PET-OMAD-S (machine-learned potential) gives TaV2SiC4 [P3m1] a formation energy of 0.1 eV per atom.